Calculations on the (100) surface of Co2Pd6Ni (Fmmm) (3.8 Å film) with PBEsol+DMFT yield a largest lasting moment of a d shell in the paramagnet of 1.906 μB and a largest instantaneous moment of a d shell of 2.012 μB.
With PBEsol+DMFT, we obtain for AgRhP2O8 (C2/m, monoclinic) a largest lasting moment of a d shell in the paramagnet of 0.070 μB and a largest instantaneous moment of a d shell of 1.086 μB.
With PBEsol+DMFT, we obtain for FeRuLaP2 (I-4m2, tetragonal) a largest lasting moment of a d shell in the paramagnet of 0.218 μB and a largest instantaneous moment of a d shell of 1.703 μB.
Calculations on CuMg3O4 (Pm-3m, cubic) with PBEsol+DMFT yield a largest lasting moment of a d shell in the paramagnet of 0.912 μB and a largest instantaneous moment of a d shell of 0.957 μB.
Calculations on the Si_{In} defect in B2 InRh (x_Si = 12.5%) with PBEsol+DMFT yield a largest lasting moment of a d shell in the paramagnet of 0.107 μB and a largest instantaneous moment of a d shell of 1.147 μB.
Calculations on Cu3RuO6 (R-3, rhombohedral) with PBEsol+DMFT yield a largest lasting moment of a d shell in the paramagnet of 1.625 μB and a largest instantaneous moment of a d shell of 2.250 μB.
With PBEsol+DMFT, we obtain for the (001) surface plane of Cr2Hf3N5 (I4/mmm, tetragonal) (10.9-Å-thick slab) a largest lasting moment of a d shell in the paramagnet of 3.073 μB and a largest instantaneous moment of a d shell of 3.353 μB.
Calculations on hexagonal FeGe (P6/mmm, hexagonal) with PBEsol+DMFT yield a largest lasting moment of a d shell in the paramagnet of 1.014 μB and a largest instantaneous moment of a d shell of 1.915 μB.
Calculations on GaCoRhMn (F-43m, cubic) with PBEsol+DMFT yield a largest lasting moment of a d shell in the paramagnet of 3.573 μB and a largest instantaneous moment of a d shell of 3.736 μB.
Calculations on the neutral Ga_{Mn} defect in GaFeMn6N2 (Fm-3m, cubic) (calculated in a cell of 40 atoms) with PBEsol+DMFT yield a largest lasting moment of a d shell in the paramagnet of 3.064 μB and a largest instantaneous moment of a d shell of 3.352 μB.
Calculations on Cu2NiMn (I-4m2, tetragonal) with PBEsol+DMFT yield a largest lasting moment of a d shell in the paramagnet of 3.542 μB and a largest instantaneous moment of a d shell of 3.682 μB.
With PBEsol+DMFT, we obtain for the neutral Al_{Mn} defect (next to 8 Al and 6 Mn) in Al4FeMn3 (P4/mmm, tetragonal) (calculated in a cell of 32 atoms) a largest lasting moment of a d shell in the paramagnet of 2.186 μB and a largest instantaneous moment of a d shell of 2.708 μB.
With PBEsol+DMFT, we obtain for FeCo3Pt2Ni6 (Immm) a largest lasting moment of a d shell in the paramagnet of 2.553 μB and a largest instantaneous moment of a d shell of 2.780 μB.
With PBEsol+DMFT, we obtain for ZnFe4Ti (F-43m, cubic) a largest lasting moment of a d shell in the paramagnet of 1.161 μB and a largest instantaneous moment of a d shell of 2.078 μB.
Calculations on the (100) surface plane of Pd2BaSb2 (P4/nmm, tetragonal) (4.7-Å-thick slab) with PBEsol+DMFT yield a largest lasting moment of a d shell in the paramagnet of 0.019 μB, a largest instantaneous moment of a d shell of 0.653 μB and a mass enhancement of the quasiparticles of 1.012.
With PBEsol+DMFT, we obtain for the Fe_{Pt} defect in SnPt3Ca2 (R-3m, rhombohedral) (1 out of 12) a largest lasting moment of a d shell in the paramagnet of 2.266 μB and a largest instantaneous moment of a d shell of 2.541 μB.